Simulation summary

crystal & symmetry & system & functional & substitution energy [eV] \\
\hline
Ir7Al & Fm-3m & Sn at the Al position, site fraction 1/4 & r2SCAN & 2.05 \\